amorphous In-Ga-Zn oxide (In:Ga:Zn = 5:1:6), Ga atom (neighbours O at 1.82, 1.86, 1.87 and 1.91 Å; nearest metal In at 3.00 Å), defect-free, quenched sample 7 by r2SCAN ΔSCF (remark: not checked against measurements; a learned potential made the glass) -> EB(Ga 2p) − ⟨EB(Ga 2p, defect-free film)⟩ 0.20 eV
non-crystalline In-Ga oxide of metal composition In:Ga = 1:1, Ga atom (neighbours O at 1.82, 1.84 and 1.88 Å; H at 1.56 Å; nearest metal Ga at 2.98 Å; 1.56 Å from the defect) at an O vacancy holding one H (charge -1; as H on metal; the missing O was bonded to 2 In and 1 Ga; nearest metals Ga at 1.9 Å, In at 2.3 Å, In at 2.5 Å, In at 3.6 Å and Ga at 3.7 Å) by r2SCAN ΔSCF (remark: not checked against measurements; a learned potential made the glass; it may ionize in a larger cell; metals trap two of the electrons, and in HSE06 such forms are almost never as stable as charge +1; without the cell's charged background, about 0.2 eV higher per unit of positive charge) -> EB(Ga 2p) − ⟨EB(Ga 2p, defect-free film)⟩ -0.18 eV
non-crystalline Ga-Zn oxide of metal composition Ga:Zn = 1:2, Ga atom (neighbours O at 1.90, 1.91, 1.97 and 2.08 Å; H at 1.59 Å; nearest metal Ga at 2.90 Å; 1.59 Å from the defect) at an O vacancy holding two H (charge +2; as one H on metal and a hydroxyl; the missing O was bonded to 2 Ga and 1 Zn; nearest metals Ga at 1.9 Å, Ga at 1.9 Å, Ga at 2.9 Å, Zn at 3.0 Å and Zn at 3.3 Å) by LAK ΔSCF on r2SCAN geometries (remark: not checked against measurements; a learned potential made the glass; without the cell's charged background, about 0.2 eV higher per unit of positive charge) -> EB(Ga 2p) − ⟨EB(Ga 2p, defect-free film)⟩ 0.14 eV
Al2SiO5 on (0001) GaN, Ga atom (bonded to 1 F at 1.84 Å and 3 N at 1.92 to 1.94 Å; bonded to the added F; 1.0 Å into the GaN from the interface at the Ga face (0001) of GaN) at a Ga dangling bond (backed by three N) with added F (charge 0; 0.2 Å into the GaN from the interface at the Ga face (0001) of GaN) in a stack by PBEsol ΔSCF on HSE06 geometries (remark: atoms' shifts narrowly missed their lab check; one small model of the interface) -> Ga 2p core-level shift relative to the same atom in the defect-free structure 0.69 eV, initial-state part of the defect-induced Ga 2p BE shift (same atom, with vs. without the defect) 0.35 eV, final-state component of the Ga 2p CLS vs. the same atom in the defect-free cell 0.34 eV
amorphous In-Ga-Zn oxide (In:Ga:Zn = 1:2:1), Ga atom (with a share of the trapped electrons; neighbours O at 1.86, 1.87 and 1.89 Å; nearest metal Ga at 2.49 Å; 5.09 Å from the defect) at interstitial H (charge -1; as a hydroxyl; nearest metals Zn at 2.3 Å, Ga at 2.6 Å, In at 2.7 Å, In at 2.7 Å and In at 2.8 Å) by HSE06 ΔSCF on r2SCAN geometries (remark: not checked against measurements; a learned potential made the glass; metals trap two of the electrons, and in HSE06 such forms are almost never as stable as charge +1; includes a lasting rearrangement of the glass; without the cell's charged background, about 0.2 eV higher per unit of positive charge) -> EB(Ga 2p) − ⟨EB(Ga 2p, defect-free film)⟩ -0.64 eV
non-crystalline Ga-Zn oxide of metal composition Ga:Zn = 5:1, Ga atom (with a share of the trapped electrons; neighbours O at 1.85, 1.91 and 1.97 Å; nearest metal Ga at 2.40 Å; 1.56 Å from the defect) at an O vacancy with one H 2.2 Å away (charge -1; as H on metal; the missing O was bonded to 2 Ga and 1 Zn; the metals nearest to the vacant site are Ga at 1.4 Å, Ga at 1.6 Å, Zn at 2.4 Å, Ga at 2.7 Å and Zn at 3.1 Å) by HSE06 ΔSCF on r2SCAN geometries (remark: not checked against measurements; a learned potential made the glass; metals trap two of the electrons; without the cell's charged background, about 0.2 eV higher per unit of positive charge) -> EB(Ga 2p) − ⟨EB(Ga 2p, defect-free film)⟩ -0.56 eV
CuAu-I ordered InGaAs2, point defect Te_As, In and Ga in alternate (001) planes (the real alloy is mostly random), charge +1, atom: Ga with 3 As at 2.44 to 2.45 Å and 1 Te at 2.73 Å, 2.7 Å from the defect by HSE06 ΔSCF on r2SCAN geometries (remark: such values missed their lab check, which had only other elements; one k-point can split like atoms by about 0.3 eV) -> EB(Ga 2p) − EB(Ga 2p, perfect crystal) 0.45 eV
Si3N4 on the polar faces of Al0.25Ga0.75N, Ga atom (bonded to 3 N at 1.95 to 2.07 Å and 1 Si at 2.40 Å; 1.8 Å from the defect's centre; 0.6 Å into the Al0.25Ga0.75N from the interface at the metal face (0001) of Al0.25Ga0.75N) at an N vacancy (charge -1; 1.2 Å into the amorphous Si3N4 from the interface at the metal face (0001) of Al0.25Ga0.75N) in a stack by HSE06 ΔSCF (remark: atoms' shifts narrowly missed their lab check; one small model of the interface) -> Ga 2p core-level shift relative to the same atom in the defect-free structure -0.48 eV
non-crystalline In-Ga oxide of metal composition In:Ga = 3:1, Ga atom (neighbours O at 1.82, 1.83, 1.83 and 1.94 Å; nearest metal In at 3.06 Å; 3.17 Å from the defect) at interstitial H (charge +1; as a hydroxyl; nearest metals Ga at 2.5 Å, In at 2.5 Å, Ga at 2.7 Å, In at 2.7 Å and Ga at 3.0 Å) by r2SCAN ΔSCF (remark: not checked against measurements; a learned potential made the glass; includes a lasting rearrangement of the glass; without the cell's charged background, about 0.2 eV higher per unit of positive charge) -> EB(Ga 2p) − ⟨EB(Ga 2p, defect-free film)⟩ 0.09 eV
β-Ga2O3 (#12), point defect Au_Ga, charge -2, on the Ga site with 6 O at 1.94 to 2.07 Å, atom: Ga with 6 O at 1.87 to 2.06 Å, 3.1 Å from the defect by PBEsol ΔSCF on r2SCAN geometries (remark: such values missed their lab check, which had only other elements) -> Ga 2p XPS chemical shift vs. the equivalent site in the defect-free crystal -0.90 eV, Ga 2p BE shift referenced to the mean over Ga sites in the pristine host -0.96 eV
α-Al2O3, Ga_Al-Ca_Al complex, charge -1, atom: Ga with 6 O at 1.88 to 2.12 Å, part of the defect by PBEsol ΔSCF on r2SCAN geometries (remark: such values missed their lab check, which had only other elements) -> Ga 2p BE shift referenced to the gallium-on-aluminum defect with charge 0 -0.45 eV
non-crystalline Ga-Zn oxide of metal composition Ga:Zn = 1:1, Ga atom (with a share of the trapped electrons; neighbours O at 1.86, 1.97 and 2.11 Å; nearest metal Zn at 2.59 Å; 1.55 Å from the defect) at an O vacancy (charge 0; the missing O was bonded to 2 Ga and 1 Zn; nearest metals Ga at 1.6 Å, Zn at 1.7 Å, Ga at 2.8 Å, Zn at 3.0 Å and Ga at 3.2 Å) by r2SCAN ΔSCF (remark: not checked against measurements; a learned potential made the glass) -> EB(Ga 2p) − ⟨EB(Ga 2p, defect-free film)⟩ -0.39 eV
SiO2/GaN structure with polar interfaces, Ga atom (bonded to 2 N at 1.91 to 1.94 Å and 1 Ga at 2.47 Å; 2.5 Å from the defect's centre; 1.4 Å into the GaN from the interface at the Ga face (0001) of GaN) at an N vacancy with added F (charge 0; 0.2 Å into the GaN from the interface at the Ga face (0001) of GaN) in a stack by r2SCAN ΔSCF on HSE06 geometries (remark: atoms' shifts narrowly missed their lab check; one small model of the interface) -> shift in the gallium 2p core-electron binding energy from its mean inside the pristine GaN 0.21 eV
amorphous In-Ga-Zn-O (In:Ga:Zn = 1:3:2), Ga atom (with a share of the trapped electrons; neighbours O at 1.88, 1.88 and 1.90 Å; nearest metal Zn at 2.49 Å; 1.61 Å from the defect) at an O vacancy with one H 3.6 Å away (charge -1; as H on metal; the missing O was bonded to 1 Ga and 3 Zn; the metals nearest to the vacant site are Zn at 1.2 Å, Ga at 1.6 Å, Zn at 2.4 Å, Ga at 3.0 Å and Ga at 3.5 Å) by r2SCAN ΔSCF (remark: not checked against measurements; a learned potential made the glass; metals trap two of the electrons, and in HSE06 such forms are almost never as stable as charge +1; without the cell's charged background, about 0.2 eV higher per unit of positive charge) -> EB(Ga 2p) − ⟨EB(Ga 2p, defect-free film)⟩ -0.66 eV
non-crystalline In-Ga oxide of metal composition In:Ga = 1:5, Ga atom (with a share of the trapped electrons; neighbours O at 1.89, 1.91 and 2.03 Å; nearest metal Ga at 2.44 Å; 2.77 Å from the defect) at interstitial H (charge -1; as a hydroxyl; nearest metals Ga at 2.2 Å, In at 2.6 Å, Ga at 2.8 Å, Ga at 2.8 Å and Ga at 3.1 Å) by HSE06 ΔSCF on r2SCAN geometries (remark: not checked against measurements; a learned potential made the glass; metals trap two of the electrons, and in HSE06 such forms are almost never as stable as charge +1; includes a lasting rearrangement of the glass; without the cell's charged background, about 0.2 eV higher per unit of positive charge) -> EB(Ga 2p) − ⟨EB(Ga 2p, defect-free film)⟩ -0.48 eV
non-crystalline Ga-Zn oxide of metal composition Ga:Zn = 2:1, Ga atom (with a share of the trapped electrons; neighbours O at 1.93, 1.94 and 1.96 Å; nearest metal Ga at 2.58 Å; 3.93 Å from the defect) at interstitial H (charge -1; as a hydroxyl; nearest metals Ga at 2.5 Å, Zn at 2.5 Å, Zn at 2.5 Å, Ga at 3.0 Å and Ga at 3.0 Å) by HSE06 ΔSCF on r2SCAN geometries (remark: not checked against measurements; a learned potential made the glass; metals trap two of the electrons; includes a lasting rearrangement of the glass; without the cell's charged background, about 0.2 eV higher per unit of positive charge) -> EB(Ga 2p) − ⟨EB(Ga 2p, defect-free film)⟩ 0.00 eV